formula, space group, case, theory, remark, result
NbMo5, Cmmm, on the lattice of VMo5, r²SCAN+SOC, -, electronic density of states near the Fermi level (within about 0.2 eV) 0.477 states/eV per atom
C2GaNb4P, "P-6m2, hexagonal", -, HSE, -, electronic density of states near the Fermi level (within about 0.2 eV) 0.317 states/eV per atom
C2Mo3N2Ti, "I4/mmm, tetragonal", -, GGA-PBEsol, -, electronic density of states near the Fermi level (within about 0.2 eV) 0.592 states/eV per atom
PtRhTa, "P63/mmc, hexagonal", -, HSE, -, electronic density of states near the Fermi level (within about 0.2 eV) 0.240 states/eV per atom; Hill shear modulus 83.14 GPa; E_VRH 226.8 GPa; C11 433.9 GPa; C12 242.7 GPa; C13 175.9 GPa
Cu6GePd, "P-6m2, hexagonal", -, LDA, -, electronic density of states near the Fermi level (within about 0.2 eV) 0.269 states/eV per atom
MoZr3, "P4/nmm, tetragonal", -, r²SCAN, doubtful, electronic density of states near the Fermi level (within about 0.2 eV) 1.423 states/eV per atom
C2InSZr4, "P-6m2, hexagonal", -, r²SCAN, -, electronic density of states near the Fermi level (within about 0.2 eV) 0.217 states/eV per atom
Pt2Cd3, P-3m1, -, r²SCAN+rVV10, -, electronic density of states near the Fermi level (within about 0.2 eV) 0.357 states/eV per atom
CaNiSi2, "R-3m, rhombohedral", -, MS1, -, electronic density of states near the Fermi level (within about 0.2 eV) 0.277 states/eV per atom; mean carrier speed at the Fermi energy 7.329 10⁵ m/s
AuCaHg3, "I4mm, tetragonal", -, WC, -, electronic density of states near the Fermi level (within about 0.2 eV) 0.421 states/eV per atom
BaGe2Mg2, "I4/mmm, tetragonal", -, HSE, -, electronic density of states near the Fermi level (within about 0.2 eV) 0.175 states/eV per atom
CuMnNi, "I4mm, tetragonal", -, GGA-PBEsol, -, electronic density of states near the Fermi level (within about 0.2 eV) 0.677 states/eV per atom; mean carrier speed at the Fermi energy 2.829 10⁵ m/s; spin polarization near the Fermi level 3.01 %; maximum spin magnetic moment on a single atom 3.171 Bohr magnetons
Mg5In, P-62m, -, GGA-PBEsol, -, electronic density of states near the Fermi level (within about 0.2 eV) 0.466 states/eV per atom; isotropically averaged Drude plasma energy 7.244 eV; in-plane Drude plasma frequency 7.280 eV; Drude plasma frequency for light polarized along c 7.170 eV; direction-averaged ρλ 9.556 10⁻¹⁶ Ω m²; ρλ perpendicular to the c-axis 9.718 10⁻¹⁶ Ω m²
WC-type HfS, P-6m2, "+2.4% biaxial strain in the (11-20) plane, other dimensions held", BLYP, -, electronic density of states near the Fermi level (within about 0.2 eV) 0.080 states/eV per atom; ΔE vs. the undeformed cell 19.40 meV atom⁻¹; average in-plane stress (tensile positive) 6.785 GPa
LaNi2ScSn2, "P-3m1, trigonal", +0.75% shear strain between [11-20] and [0001], r²SCAN, -, electronic density of states near the Fermi level (within about 0.2 eV) 0.428 states/eV per atom; ΔE vs. the undeformed cell 0.175 meV atom⁻¹; shearing stress 0.358 GPa
rutile O2W, "P42/mnm, tetragonal", -, TM, -, electronic density of states near the Fermi level (within about 0.2 eV) 0.251 states/eV per atom